Calculated properties

Task: estimate the r2SCAN with HSE06 band edges result for the NiGe/InAlP2 (001) contact (remark: this method failed a lab check: a barrier's change between two contacts on one III–V crystal; this method failed a lab check: a barrier's change between two nitrides or other such compounds on Si or Ge).
Answer: n-type SBH 1.18 eV and p-type SBH 1.05 eV

Q: What does DFT-HSE06 give for O as an interstitial at the interface of NiGe(010) on Ge(001) (1.55×10¹⁴ per cm²) (remark: another sort of site lies lower; an idealized interface; the same calculation in r2SCAN failed its lab check)?
A: The Schottky barrier height for electrons is 0.59 eV and the barrier height for hole injection from the contact is 0.16 eV.

Task: estimate the r2SCAN with HSE06 band edges result for the YGa/AlP (110) contact (remark: this method failed its lab check).
Answer: n-type SBH 0.45 eV and p-type SBH 1.80 eV

Q: What does r2SCAN with HSE06 band edges give for the CuGa2/AlAs (001) contact (remark: this method failed its lab check)?
A: The n-type SBH is 0.90 eV and the p-type SBH is 1.10 eV.

Task: estimate the r2SCAN+rVV10 with HSE06 band edges result for an orthorhombic CoGe2 (201)/rhombohedral LaAlO3 (10-14) Schottky contact (remark: this method failed a lab check: a barrier's change between two metals on one substrate).
Answer: n-type SBH 1.60 eV and p-type SBH 3.64 eV

Task: estimate the r2SCAN+rVV10 with HSE06 band edges result for the Cd (10-10)/1L-h-BN contact.
Answer: n-type SBH 2.652 eV and p-type SBH 2.969 eV

Task: estimate the r2SCAN with HSE06 band edges result for Gd5Si3 on Si(001), with segregated S (remark: this method failed its lab check; 4f levels left out).
Answer: n-type SBH 0.18 eV and p-type SBH 0.94 eV

Q: What does r2SCAN with HSE06 band edges give for the Zr3Au/AlGaAs2 (001) contact (remark: this method failed its lab check)?
A: The n-type SBH is 0.69 eV and the p-type SBH is 1.05 eV.

Task: estimate the r2SCAN+rVV10 with HSE06 band edges result for a hexagonal Sc5Si3 (10-10)/cubic MgTe2 (110) Schottky contact (remark: this method failed a lab check: a barrier's change between two metals on one substrate).
Answer: n-type SBH 0.50 eV and p-type SBH 1.24 eV

Task: estimate the r2SCAN with HSE06 band edges result for NiSi on Si(001), with segregated Ge (remark: this method failed its lab check).
Answer: n-type SBH 0.56 eV and p-type SBH 0.56 eV

Task: estimate the r2SCAN with HSE06 band edges result for the Mg/CdSe (10-10) contact (remark: this method failed a lab check: a barrier's change between two contacts on one III–V crystal; this method failed a lab check: a barrier's change between two nitrides or other such compounds on Si or Ge).
Answer: n-type SBH -0.36 eV and p-type SBH 1.77 eV

Q: What does r2SCAN+rVV10 with HSE06 band edges give for a tetragonal YSi2 (101)/rhombohedral RbHoS2 (10-11) Schottky contact (remark: this method failed a lab check: a barrier's change between two metals on one substrate; 4f levels left out)?
A: The n-type SBH is 0.75 eV and the p-type SBH is 2.40 eV.

Task: estimate the r2SCAN+rVV10 with HSE06 band edges result for Hf (0001) bonded to LiGaO2 (010) (β-NaFeO2 structure).
Answer: n-type SBH 1.22 eV

Q: What does r2SCAN+rVV10 with HSE06 band edges give for a cubic YPt3 (110)/cubic SiGe (110) Schottky contact (remark: this method failed a lab check: a barrier's change between two metals on one substrate)?
A: The n-type SBH is 0.77 eV and the p-type SBH is 0.24 eV.

Task: estimate the r2SCAN+rVV10 with HSE06 band edges result for Sn (100) bonded to Ta3N5 (110) (pseudobrookite structure).
Answer: n-type SBH 0.26 eV

In the lab, Cu on Si shows a Schottky barrier for electrons of 0.58 eV (film, n-type, epitaxial metal layer) and a Schottky barrier for holes of 0.46 eV (300 K).
Q: What does r2SCAN+rVV10 with HSE06 band edges give for Fm-3m Cu(111) on Fd-3m Si(111) (remark: this method failed a lab check: a barrier's change between two metals on one substrate)?
A: The n-type SBH is 0.72 eV and the p-type SBH is 0.39 eV.

Task: estimate the r2SCAN with HSE06 band edges result for the NiAs/ZnTe (001) contact (remark: this method failed a lab check: a barrier's change between two contacts on one III–V crystal; this method failed a lab check: a barrier's change between two nitrides or other such compounds on Si or Ge).
Answer: n-type SBH 1.31 eV and p-type SBH 0.64 eV

Task: estimate the r2SCAN with HSE06 band edges result for the PdGe/AlGaSb2 (001) contact (remark: this method failed a lab check: a barrier's change between two contacts on one III–V crystal; this method failed a lab check: a barrier's change between two nitrides or other such compounds on Si or Ge).
Answer: n-type SBH 0.51 eV and p-type SBH 0.34 eV

Task: estimate the r2SCAN+rVV10 with HSE06 band edges result for P63/mcm Sc5Si3(10-10) on Pm-3m SrTiO3(100) (remark: this method failed a lab check: a barrier's change between two metals on one substrate).
Answer: n-type SBH 0.04 eV and p-type SBH 3.30 eV

Q: What does r2SCAN+rVV10 with HSE06 band edges give for a cubic NiAl (110)/B1 MgO (100) Schottky contact (remark: this method failed a lab check: a barrier's change between two metals on one substrate)?
A: The n-type SBH is 3.32 eV and the p-type SBH is 3.37 eV.

Q: What does r2SCAN+rVV10 with HSE06 band edges give for a B2 ThTe (111)/InSe (0001) (P-6m2) Schottky contact (remark: this method failed a lab check: a barrier's change between two metals on one substrate)?
A: The n-type SBH is 0.72 eV and the p-type SBH is 0.38 eV.

Q: What does r2SCAN+rVV10 with HSE06 band edges give for a tetragonal BaNb4O6 (001)/InSe (0001) (P63/mmc) Schottky contact (remark: this method failed a lab check: a barrier's change between two metals on one substrate)?
A: The n-type SBH is -0.61 eV and the p-type SBH is 1.73 eV.

Task: estimate the r2SCAN+rVV10 with HSE06 band edges result for an anti-ThCr2Si2-type Gd2BiO2 (101)/β-TeO3 (11-20) Schottky contact (remark: this method failed a lab check: a barrier's change between two metals on one substrate; 4f levels left out).
Answer: n-type SBH -0.21 eV and p-type SBH 3.35 eV

Task: estimate the r2SCAN+rVV10 with HSE06 band edges result for the Sc (0001)/1L-PtSe2 contact (remark: the sheet didn't stay whole; this method failed a lab check: a barrier's change between two contacts, against spectra).
Answer: n-type SBH 1.457 eV and p-type SBH 0.284 eV

Q: What does r2SCAN+rVV10 with HSE06 band edges give for Pd(111) on MgO(001) (rock salt structure)?
A: The n-type SBH is 4.24 eV.

Q: What does r2SCAN with hybrid band edges give for amorphous Zr0.9Ba0.1O1.38N0.35 deposited on GaN (remark: a learned potential made the glass; this method failed a lab check: barrier for electrons)?
A: The conduction band offset (CBO, Zr0.9Ba0.1O1.38N0.35 relative to GaN) is 1.191 eV.

Task: estimate the DFT-HSE06 result for arsenic replacing silicon at the interface between type-B NiSi2(111) and Si(111) (1.95 × 10¹⁴ atoms per square centimeter) (remark: an idealized interface; the same calculation in r2SCAN failed its lab check).
Answer: Schottky barrier height for electrons 0.16 eV and barrier height for hole injection from the contact 0.99 eV

Task: estimate the r2SCAN+rVV10 with HSE06 band edges result for Pm-3m Ni3Si(100) on P3121 Te(10-10) (remark: this method failed a lab check: a barrier's change between two metals on one substrate).
Answer: n-type SBH 0.15 eV and p-type SBH 0.26 eV

Task: estimate the r2SCAN with HSE06 band edges result for the YSn3/In2AsP (001) contact (remark: this method failed its lab check).
Answer: n-type SBH -0.32 eV and p-type SBH 1.07 eV

Task: estimate the DFT-HSE06 result for chlorine interstitial at the ScSi(010)/Si(001) interface (1.69 × 10¹⁴ atoms per square centimeter) (remark: another sort of site lies lower; the Fermi level reaches a band edge; a lone dopant may differ; an idealized interface; the same calculation in r2SCAN failed its lab check).
Answer: Schottky barrier height for electrons 0.00 eV and barrier height for hole injection from the contact 1.15 eV

Task: estimate the r2SCAN with HSE06 band edges result for the Cr3Ga/GaN (0001) contact (remark: this method failed its lab check).
Answer: n-type SBH 0.66 eV and p-type SBH 2.49 eV

Q: What does r2SCAN+rVV10 with HSE06 band edges give for a hexagonal Hf2S (0001)/orthorhombic BiTaO4 (010) Schottky contact (remark: this method failed a lab check: a barrier's change between two metals on one substrate)?
A: The n-type SBH is 0.66 eV and the p-type SBH is 3.56 eV.